Computed values

Calculations on a neutral O interstitial in Sr2GdRuO6 (space group P21/c) (40-atom cell) with MS1 (remark: not the ground state; doubtful) yield a total spin magnetic moment of the cell of 26 μ_B and a maximum local spin moment of 6.825 μ_B.

With r2SCAN+rVV10, we obtain for a Ge-on-Bi substitution in Ba2BiNbO6 (space group C2/c, no. 15) (1 in 4) a total spin magnetic moment of the cell of 1 μ_B and a maximum local spin moment of 0.148 μ_B.

With PBEsol, we obtain for an As-on-Se substitution in a sheet of Ga4S2SeTe (1 in 4) a total spin magnetic moment of the cell of 0.997 μ_B and a maximum local spin moment of 0.139 μ_B.

Calculations on a Cl-on-S substitution (site 3 of 4) in AgAsRb2S4 (space group P-1, no. 2) (1 in 16) with r²SCAN yield a total spin magnetic moment of the cell of 1 μ_B and a maximum local spin moment of 0.183 μ_B.